Calculated properties

rev-vdW-DF2 gives the reaction Al(N(CH3)2)3F* → Al(N(CH3)2)2F* + N(CH3)2* on Al-terminated Al3Ta(110) (remark: the barrier may be too low, as DFT didn't follow the whole path) a Al-N distance in the transition state (breaking bond) of 2.85 Å, a magnitude of the transition state's imaginary frequency (rigid slab) of 55 cm-1, a net Bader charge on the adsorbate in the transition state of -1.61 e and a zero-point correction to the forward barrier of -0.07 eV.

rev-vdW-DF2 gives Al/Co-terminated CoAl(110): Al(Me-amd)(CH3)* -> Al(CH3)* + Me-amd* (Me-amd: N,N'-dimethylacetamidinate) a Al-N distance in the transition state (breaking bond) of 2.65 Å, a magnitude of the transition state's imaginary frequency (rigid slab) of 32 cm-1, a net Bader charge on the adsorbate in the transition state of 0.18 e and a zero-point correction to the forward barrier of 0.00 eV.